{"formula": "unsupported (10-11) film of hexagonal (P-3m1) La2O3, 6 cation layers thick", "case": "hkl for a 3.9 × 3.9 × 6.1 Å cell, 2×1 in-plane cell, +3 H2O per face per 55 Å²", "xc": "r2SCAN+rVV10", "remark": "not checked against measurements", "mean cation–anion bond length in cation layer 1 (numbered from the surface, average of the two faces) [Å]": 2.459, "mean cation–anion bond length in cation layer 2 (numbered from the surface, average of the two faces) [Å]": 2.442, "mean cation–anion bond length in cation layer 3 (numbered from the surface, average of the two faces) [Å]": 2.449}